First-principles data

* alpha-quartz SiO2 (space group P3221), Al on Si's site next to Sn on Si's site, net spin 2 μB at charge +1 and 1 μB at charge 0, in a metastable form at charge 0: HSE06 + one-dimensional multiphonon theory (remark: from an extrapolated curve; such values missed their lab check badly, and real capture can be far faster) direct MPE hole capture cross section at 300 K (initial charge 0) 1.1e-17 cm², direct MPE hole capture cross section at 150 K (initial charge 0) 5.1e-19 cm², direct MPE hole capture cross section at 450 K (initial charge 0) 3.8e-17 cm², hole trapping coefficient at 300 K via direct multiphonon emission, trap charge state 0 prior to capture 6.1e-11 cm³/s, local Arrhenius activation energy of the cross-section for capturing a hole at charge 0, near 300 K 0.09 eV
* hydroxylated w-ZnO(0001) with a bridging OH coverage of 5.6 nm⁻², Cl atom (in Cl2Ga; bonded to Ga) of the adsorbed product of the step O-H* + GaCl3 → O-GaCl2* + HCl, coverage 0.92 per nm²: r²SCAN ΔSCF on r²SCAN+rVV10 geometries (remark: its lab check passed, but had no case like this; the slab has an unscreened polarization field; the slab's own field lowers the top's lines by roughly 0.2 eV against the substrate's; the product may have lower forms) E_B(Cl 2p3/2) (adsorbate-free surface E_vac = 0, calibrated to one experimental line) 202.44 eV
* clean RuAl(110) surface, ordered monolayer of the thiol C12H26S (R-SH → RS* + ½ H2, R = dodecyl), 5.32 molecules per nm², 2 per cell: rev-vdW-DF2 (remark: this kind of calculation missed its lab check; r2SCAN+rVV10's magnetism here may be an artefact) molecular layer thickness, taken as the vertical distance from the uncoated surface's top atom to the layer's top atom, H not counted 15.8 Å
* α-Al2O3 (space group R-3c), palladium atom occupying an aluminum lattice site, charge 0, spin 1/2, about C1 symmetry, nucleus: O with 3 Al at 1.87 to 2.02 Å and 1 Pd at 2.01 Å, 2.01 Å from the atom with the most spin, mean of 3 alike: HSE06 ¹⁷O isotropic hyperfine coupling constant -17.1 MHz, anisotropic ¹⁷O hyperfine coupling constant b (A∥ = a + 2b) -4.64 MHz, electric quadrupole interaction constant eQV_zz/h of O-17 -4.30 MHz, quadrupole asymmetry parameter 0.74, spin density integrated over the atom's Voronoi cell 0.021 electrons, s-orbital spin population in the atom's PAW sphere 0.002 electrons
* the transition state of the gas-phase ligand exchange GaF3 + SiH2I2 → GaF2I + SiH2FI, singlet path: ωB97X-D3(BJ) distance between the Ga and F atoms of the bond being broken 1.94 Å, Mayer bond index of the breaking Ga···F bond 0.46, distance between the Si and I atoms of the bond being broken 2.76 Å, Mayer bond index of the breaking Si···I bond 0.64, forming Ga–I bond length 2.51 Å, BO_Mayer(Ga–I) of the forming bond 0.78
* non-crystalline In-Ga oxide of metal composition In:Ga = 2:1, O atom (bonded to 4 In; to 3 In without the defect; 2.40 Å from the defect) at interstitial H (charge -1; as H on metal; nearest metals In at 1.8 Å, In at 2.0 Å, In at 2.1 Å, Ga at 3.2 Å and In at 3.5 Å): LAK on r²SCAN geometries (remark: such values missed their lab check; a learned potential made the glass; usually not the lowest form at this charge) ¹⁷O C_Q 1.85 MHz
* orthorhombic (Pca2_1) ZrO2(111) ferroelectric capacitor with Ru(0001) electrodes at zero bias, 6 cation planes thick, hcp Ru strained to fit the film, abrupt single-domain model, polarization counted from cubic fluorite, with 1/2 O removed for each outermost cation at its top interface, polarized toward the top interface: LDA on r²SCAN+rVV10 geometries (remark: not checked against measurements) out-of-plane electric field E_z inside the film (negative if antiparallel to P) -0.8 MV/cm
* orthorhombic HfO2 (space group Pca21), titanium atom occupying a hafnium lattice site, charge -1, spin 1/2, about C1 symmetry, nucleus: O with 3 Hf at 2.09 to 2.20 Å and 1 Ti at 2.18 Å, 2.18 Å from the atom with the most spin: r²SCAN on HSE06 geometries (remark: the electron may be partly the host's own) electric quadrupole interaction constant eQV_zz/h of O-17 -1.55 MHz, spin density integrated over the atom's Voronoi cell 0.014 electrons
* aqueous [Te(C2H3O2)(OH)3(H2O)] complex, distorted square pyramidal, singlet, ligand bound by 1 carboxyl O; ligand, in any protonation state: acetate: ωB97M-V/SMD//B3LYP-D4 with no outer waters ε_HOMO -10.135 eV, LUMO eigenvalue (state may have diffuse character) 0.553 eV, implicit-solvent free energy of solvation -128.7 kJ mol⁻¹, electric dipole moment 8.71 D
* 2H-AlN, boron atom occupying an aluminum lattice site adjacent to an aluminum-site vacancy, charge 0, C1 symmetry: PBEsol at r²SCAN's lattice (remark: the ground state's spin is unsure) defect bond length d_B-N (shortest) 1.576 Å
* 3C-SiC (space group F-43m), Al on Si's site next to B on C's site, 3C polytype, charge -1, spin 1/2, about C3v symmetry, nucleus: Si with 4 C at 1.86 to 1.90 Å, 4.89 Å from the atom with the most spin, mean of 3 alike: DD-PBE0 on HSE06 geometries (remark: the isotropic part lacks core polarization) ²⁹Si isotropic hf coupling (A_xx + A_yy + A_zz)/3 -6.40 MHz, b(²⁹Si) (A∥ = a + 2b) -1.40 MHz
* reaction SiCl4* → SiCl3* + Cl* on Si-terminated CoSi2(111) precovered with 1.3 iPr-amd per nm², 1.49 nm² cell, iPr-amd: N,N'-diisopropylacetamidinate: RPBE//rev-vdW-DF2 (remark: the saddle is mainly another motion than the bond's breaking; the reactant is unbound in this method, so this means little) forward activation barrier from the adsorbed reactant 2.19 eV
* Ga–Sb bond cleavage in GaCl2(H2O)-SbH2 (a cluster model of GaSb) by HCl in aqueous solution, 3 further explicit waters, etchant at 1 mol/L, its parts already together, a path on which the metal first binds the new group: ωB97M-V/C-PCM//B3LYP-D4 (remark: this method missed its lab check; the vibrations don't confirm a saddle; includes the metal's uptake of water; the metal may hold too few waters) TS3 free energy vs. free reactants (Ga-Sb bond rupture, 25 °C) 24.6 kJ mol⁻¹
* OH- and H-passivated Ge(100)-2×1 (one of each per dimer, OH lining one side of the row and H the other), surface O atom (bonded to H and Ge, and to Ga of the adsorbate; 0.1 Å below the adsorbate-free surface's top heavy atom) beside the adsorbed product of the step O-H* + GaMe3 → O-GaMe2* + CH4, coverage 0.78 per nm²: r²SCAN+rVV10 (remark: the product may have lower forms) r(O-H) 0.96 Å, r(O-Ge) 1.86 Å, O–Ga(ads) bond length 2.18 Å
* cubic GaAs (space group F-43m), Mg_Ga at the As core of the vacancy-type Frank partial, Burgers vector 1/3⟨111⟩, line along ⟨110⟩, fault plane (111), lowest core structure found, one defect per 16.0 Å of line: HSE06 on r²SCAN geometries (remark: the same calculation in r2SCAN missed its lab check in Si; includes the potential of a charged line, which depends on the cell) defect–dislocation interaction energy at defect charge q = -1, with attraction counted as positive 0.88 eV
* Al2MgO4 spinel, yttrium atom occupying a magnesium lattice site, with the pure elements as reservoirs: r²SCAN with HSE06 band edges (remark: not checked against measurements) defect formation energy E^f for a mid-gap Fermi level -0.52 eV, most stable charge state with the Fermi level at midgap 1 e
* amorphous In-Ga-Zn-O (In:Ga:Zn = 2:1:2), Ga atom (bonded to 4 O; 2.92 Å from the defect) at interstitial H (charge -1; as H on metal; nearest metals Zn at 1.6 Å, Ga at 2.9 Å, In at 3.0 Å, Zn at 3.0 Å and In at 3.5 Å): HSE06 on r²SCAN geometries (remark: such values missed their lab check; a learned potential made the glass; usually not the lowest form at this charge; the sign means little, as η is near 1) ⁷¹Ga QCC (C_Q) -21.3 MHz
* AlH2(ads) → AlH(ads) + H(ads) on Al-terminated Ni2Al3(10-11): RPBE//rev-vdW-DF2 (remark: this method puts whole depositions too far uphill) ΔE_rxn (species adsorbed separately) -0.28 eV
* cubic TiN (space group Fm-3m), open step along [11-2] on the N-terminated (111) surface, unreconstructed, one layer high, from the vicinal (243) surface with terraces 8.9 Å wide, second lowest-energy edge termination in PBEsol at midway chemical potentials, whose least coordinated atom is N with 2 neighbours, stoichiometric, for the N atom with 5 neighbours within 2.53 Å: PBEsol outward displacement from the bulk position normal to the vicinal surface -0.16 Å, mean signed deviation of bond lengths from their bulk values 0.5 %
* diamond cubic Si (space group Fd-3m), Ga on Si's site next to Pt on Si's site, charge 0, spin 1/2, about Cs symmetry, nucleus: Si with 1 Pt at 2.33 Å and 3 Si at 2.35 to 2.39 Å, 2.33 Å from the atom with the most spin, mean of 2 alike: HSE06 spin density integrated over the atom's Voronoi cell 0.066 electrons, s-orbital spin population in the atom's PAW sphere 0.003 electrons, p-projected spin magnetization within the atom's PAW sphere 0.017 electrons, d-projected spin magnetization within the atom's PAW sphere 0.004 electrons
* ZrHfO4 (space group Pc), silicon atom occupying a hafnium lattice site adjacent to an oxygen-site vacancy, polar orthorhombic phase, Hf and Zr in alternate (001) planes, charge +1, spin 1/2, on the O site with 2 Hf and 2 Zr at a mean 2.19 Å, about C1 symmetry, nucleus: Hf with 7 O at 2.07 to 2.26 Å, 3.77 Å from the atom with the most spin: HSE06 (remark: this charge is never the stable one) spin density integrated over the atom's Voronoi cell 0.004 electrons, d-projected spin magnetization within the atom's PAW sphere 0.004 electrons
* amorphous In-Ga-Zn-O (In:Ga:Zn = 1:1:4), O atom (bonded to 1 Ga and 3 Zn at 1.88 to 2.40 Å), defect-free, quenched sample 5: HSE06 on r²SCAN geometries (remark: such values missed their lab check; a learned potential made the glass) ¹⁷O C_Q 3.88 MHz
* β-Si3N4(0001) with 6.0 F and 6.0 NH per nm², band of the Si-F stretch of F bonded to Si (mixed with the antisymmetric Si-N stretch of NH bonded to two Si; motion of the slab's own bonds; 9 modes per cell), 1.5 nm² cell: rev-vdW-DF2 d_avg of the bonds involved in the stretching mode 1.614 Å
* hydroxylated monoclinic ZrO2(-111), with 4.5 bridging OH per nm², C atom (bonded to 3 H and O) of intact adsorbed SiMe3(OMe), coverage 0.75 per nm²: HSE06 ΔSCF on r²SCAN+rVV10 geometries (remark: its lab check passed, but had no case like this; a bond of the surface opens) E_B(C 1s) (adsorbate-free surface E_vac = 0, calibrated to one experimental line) 291.20 eV
* sinoite (Si2N2O), bismuth atom occupying a silicon lattice site, charge 0, spin 1/2, about C1 symmetry, nucleus: N with 2 Si at 1.68 Å and 1 Bi at 2.11 Å, 3.95 Å from the atom with the most spin: PBEsol on HSE06 geometries ¹⁴N isotropic hyperfine coupling constant 35.9 MHz, nitrogen-14 anisotropic hyperfine parameter (A∥ − a)/2 11.3 MHz, ¹⁴N nuclear quadrupole coupling constant -2.35 MHz, spin density integrated over the atom's Voronoi cell 0.215 electrons
* bond scission of adsorbed CCCH2CH2C(O)O that gives CCCH2CHC(O)O* and H* on iridium (100): rev-vdW-DF2 stretched C-H bond length in the TS geometry (bond breaking) 1.41 Å, abs(ν_imag) at the TS, rigid slab 728 cm^-1, total net Bader charge of the adsorbed species in the TS geometry -1.11 e, zero-point energy contribution to the forward activation barrier -0.20 eV
* pristine tantalum (110) substrate, surface Ta atom (bonded to H and 10 Ta; level with the adsorbate-free surface's top heavy atom; one of 3 alike) beside reacted GeH4 (split into GeH (on Ta) and 3 × H (on Ta)), coverage 0.81 per nm²: r²SCAN on r²SCAN+rVV10 geometries (remark: other products may be lower) atoms-in-molecules (AIM) charge on Ta in the ground state 0.06 e, QTAIM charge of Ta in the presence of the core hole, including the hole's charge -0.63 e, initial-state ΔBE(Ta 4f7/2) range across like atoms (max − min) 0.14 eV
* low-density a-InGaZnO4 (ρ = 4.75 g/cm³), O atom (bonded to 2 In and 1 Ga; to 1 In, 1 Ga and 2 Zn without the defect; 1.73 Å from the defect) at an O vacancy (charge +2; the missing O was bonded to 3 In and 1 Ga; nearest metals In at 2.0 Å, In at 2.2 Å, Ga at 2.4 Å, In at 2.8 Å and Zn at 3.6 Å): r2SCAN (remark: such values missed their lab check; a learned potential made the glass; includes a lasting rearrangement of the glass) ¹⁷O C_Q 4.68 MHz, η (EFG) 0.50
* rutile SnO2 (space group P42/mnm), copper atom occupying a tin lattice site, charge 0, spin 3/2, about C2v symmetry, nucleus: Cu with 6 O at 1.92 to 2.08 Å, part of the defect and with the most spin: HSE06 (remark: transition-metal guests' couplings missed their lab check; the ground state is unsure; much of the isotropic part may be the PAW potential's error; the orbital term is left out, and may be large) isotropic hyperfine coupling constant a_iso for ⁶³Cu -202 MHz
* reaction Al(N(CH3)2)3* → Al(N(CH3)2)2* + N(CH3)2* on Al/Ni-terminated NiAl(110) precovered with 21.9 Ni per nm², 1.64 nm² cell: harmonic transition-state theory on optB88-vdW//rev-vdW-DF2 (remark: the same calculation in rev-vdW-DF2 missed its lab check on clean surfaces' barriers; the program warned about an electronic state; may be too fast, as any rise to the separated fragments isn't counted) log10(k_f/s⁻¹) at 200 °C 8.3, log10(k_f/s⁻¹) at 300 °C 9.2, log10(k_f/s⁻¹) at 400 °C 9.9, log10 of the reactive sticking coefficient at 300 °C 0.0
* Ag(111)/Pca2_1-ZrO2(111)/Ag(111) junction in short circuit, 6 cation planes thick, fcc Ag strained to fit the film, abrupt single-domain model, polarization counted from cubic fluorite: r²SCAN+rVV10 (remark: this method missed its lab check; the electrode is strained by up to 6.2%; includes any change in the interface's bonding) change in electron barrier height on polarisation reversal (pointing away from the electrode minus towards it) 0.48 eV, λ_eff 0.087 Å
* CH4 adsorbed on bare Ru(10-10), coverage 1.09 per nm², intact: r²SCAN+rVV10 d_min(C_ads-Ru_surf) 2.64 Å, largest change in C–H bond distance upon adsorption 0.018 Å